First-principles data

| crystal | symmetry | case | theory | softest optical mode frequency at q = 0 (negative if unstable) [cm-1] |
|---|---|---|---|---|
| Hg3MgS4 | P3m1 | strained +6.75% in shear between [1-100] and [0001] | r2SCAN | 19.83 |